DFT results

crystal & symmetry & system & expt. & functional & calculated E$_{gap}$ [eV] \\
\hline
Hf3N4 & I-43d & - & Hf3N4 (cubic Th3P4 type, I-43d): band gap = 1.8 eV (nearly direct; spectroscopy combined with theory, soft X-ray spectroscopy) & r2SCAN & 2.24 \\
8H-SiC & P6$_{3}$mc, no. 186 & -0.75% uniaxial deformation along [11$\bar{2}$0] & unstrained SiC (8H, P63mc): band gap = 2.86 eV (indirect, exciton gap) & PBE & 1.70 \\